DFT results

Task: estimate the DFT (r2SCAN) result for a dilute Cd impurity in B1 HfN.
Answer: heat of solution of Cd on Hf's site 3.21 eV, heat of solution of Cd on Hf's site at saturation 3.21 eV and change of volume by one atom of Cd on Hf's site 3.3 Å³